Computed values

IrCo4Ni3 [P3m1], (11-20) surface, 5.1 Å film
functional: HSE06
remark: doubtful: it includes the strain energy of another functional's geometry
specific surface energy: 2.08 J/m^2

Au1 Ga6 Ru5(001) surface [Immm], film 6.4 angstroms in thickness
functional: r2SCAN+rVV10+SOC
remark: doubtful: it includes the strain energy of another functional's geometry
specific surface energy: 2.18 J/m^2

Al2 As3 Ga3 N3 Sb1(10$\bar{1}$0) surface [P31m], film 15.4 angstroms in thickness
functional: PET-MAD-S 1.6+D3(BJ) (machine-learned potential)
specific surface energy: -0.50 J/m^2

Ca1 Cu2 Ge2 Y1(11$\bar{2}$0) surface [P$\bar{3}$m1], film 4.2 angstroms in thickness
functional: WC
remark: doubtful: it includes the strain energy of another functional's geometry
specific surface energy: 1.41 J/m^2

Al1 Cu1 W1(0001) surface [P3$_{1}$12], film 10.6 angstroms in thickness
functional: PBEsol
specific surface energy: 1.84 J/m^2

Ir1 Pd1 Rh1(10$\bar{1}$1) surface [P$\bar{3}$m1], film 9.2 angstroms in thickness
functional: PET-OMat-S (machine-learned potential)
specific surface energy: 1.95 J/m^2

Li2 O3 Zr1(010) surface [Cmmm], film 19.0 angstroms in thickness
functional: LDA
remark: doubtful: it includes the strain energy of another functional's geometry
specific surface energy: 0.69 J/m^2

Au3 Pd3 Sc1(0001) surface [R$\bar{3}$], film 9.3 angstroms in thickness
functional: PET-MAD-S 1.6 (machine-learned potential)
specific surface energy: 1.16 J/m^2

Ga2 Te5(101) surface [I4/m], film 5.1 angstroms in thickness
functional: PBEsol
specific surface energy: 0.17 J/m^2

LaScO3 [P21/m], (001) surface, 6.4 Å film
functional: r2SCAN+rVV10
specific surface energy: 0.81 J/m^2

Ge1 Pd5(110) surface [C2/m], film 13.3 angstroms in thickness
functional: SOGGA
remark: doubtful: it includes the strain energy of another functional's geometry
specific surface energy: 1.69 J/m^2

As2 Ba1 Li2(100) surface [I4/mmm], film 13.5 angstroms in thickness
functional: PBEsol
specific surface energy: 0.87 J/m^2

Mo10 W1(100) surface [C2/m], film 4.8 angstroms in thickness
functional: HSE06
remark: doubtful: it includes the strain energy of another functional's geometry
specific surface energy: 3.37 J/m^2

Al2 Ga1 V5(100) surface [I4/mmm], film 7.3 angstroms in thickness
functional: LDA
remark: doubtful: it includes the strain energy of another functional's geometry
specific surface energy: 2.26 J/m^2

Cd3 Mg1 S1 Te3(11$\bar{2}$0) surface [R3m], film 4.5 angstroms in thickness
functional: HISS
remark: doubtful: it includes the strain energy of another functional's geometry
specific surface energy: 0.24 J/m^2

rock-salt RaO(110) surface, film 22.1 angstroms in thickness
functional: PET-MAD-S 1.6 (machine-learned potential)
specific surface energy: 0.57 J/m^2

N4 Nb2 Ta1 Ti1(110) surface [P4mm], film 10.8 angstroms in thickness
functional: HSE06
remark: doubtful: it includes the strain energy of another functional's geometry
specific surface energy: 1.30 J/m^2

As2 Cd1(010) surface [Pna2$_{1}$], film 8.5 angstroms in thickness
functional: HSE06
remark: doubtful: it includes the strain energy of another functional's geometry
specific surface energy: 0.74 J/m^2

Ge2 Hf2 Ta1(101) surface [P4/mbm], film 9.8 angstroms in thickness
functional: GAM
remark: doubtful: it includes the strain energy of another functional's geometry
specific surface energy: 2.61 J/m^2

Au1 Si2 Sr1 Zn1(100) surface [I$\bar{4}$m2], film 6.4 angstroms in thickness
functional: r²SCAN
specific surface energy: 1.00 J/m^2

Ba1 Ca1 Pt1(100) surface [P4/nmm], film 4.7 angstroms in thickness
functional: PBEsol
specific surface energy: 0.33 J/m^2

Cs1 H1 O7 S2(010) surface [P$\bar{1}$], film 7.6 angstroms in thickness
functional: HSE06
specific surface energy: 0.07 J/m^2

BaSnF6 [Fm-3m], (001) surface, 4.5 Å film
functional: HSE06
specific surface energy: 0.27 J/m^2

Pt2 Sc1 Zn1(110) surface [P4/mmm], film 4.7 angstroms in thickness
functional: r²SCAN
specific surface energy: 1.21 J/m^2